| compound | space group | functional | shear modulus [GPa] | Young's modulus [GPa] |
|---|---|---|---|---|
| stibioclaudetite (SbAsO₃) | - | r2SCAN+rVV10 | 19 | 45 |
| monoclinic Li₃₁Zr₁₆N₃₁ | Cm | r²SCAN | 113 | 267 |
| cubic Hf₁₅N₁₆ | Im3̄m | r2SCAN+rVV10 | 176 | 435 |
| La3Mg3HfTaO12 | Fddd | r²SCAN | 73 | 187 |